Simulation summary

- YSc2Ni3(110) surface in P4/mmm, film thickness 4.5 Å: optPBE-vdW E_vac − EF 3.2 eV
- TiPt, (110) surface slab, ca. 8 Å thick, outermost platinum exchanged for nickel: hybrid DFT (HSE06) E_vac − EF 4.0 eV
- TiCoAl(110) surface in Cmcm, film thickness 10.9 Å: MS-PBEl E_vac − EF 3.3 eV
- Mg2Y2Cu in Ibam, (100) surface, 6.4 Å film: DFT-PBEsol E_vac − EF 2.9 eV
- IrB in Cmcm, (100) surface, 4.0 Å film: DFT (LDA) E_vac − EF 5.2 eV
- MgLaCu(10-10) surface in P-62m, film thickness 19.8 Å: hybrid DFT (HSE06) E_vac − EF 2.8 eV
- Sc3TaNb2C6(010) surface in C2/m, film thickness 14.3 Å: vdW-DF2 E_vac − EF 4.2 eV
- CaSn2, (10-10) surface slab, ca. 12 Å thick, outermost tin exchanged for germanium: HSEsol (remark: doubtful: this k-mesh is coarse for a metal) E_vac − EF 4.4 eV
- Pd3Se2 in R32, (0001) surface, 13.0 Å film: optB88-vdW E_vac − EF 5.3 eV
- Mg4Pd2Ag3(10-10) surface in P-3m1, film thickness 3.9 Å: r²SCAN+D3(BJ)-ATM (remark: doubtful) E_vac − EF 3.6 eV
- NbRuGe(11-20) surface in P-6m2, film thickness 6.4 Å: DFT (r2SCAN) E_vac − EF 4.5 eV
- Ru5AuGa6 in Immm, (001) surface, 12.7 Å film: DFT-PBEsol E_vac − EF 4.9 eV
- Hf3RuPd2, (110) surface slab, ≈9-Å-thick layer: DFT-PBEsol E_vac − EF 4.1 eV
- Pt2Cu3(001) surface in P42/m, film thickness 7.6 Å: DFT (r2SCAN) E_vac − EF 5.2 eV
- HfTaC2 in P4/nmm, (110) surface, 9.0 Å film: r²SCAN+SOC E_vac − EF 3.5 eV
- Pt8PdAl2(001) surface in C2/m, film thickness 11.9 Å: r²SCAN+SOC E_vac − EF 4.9 eV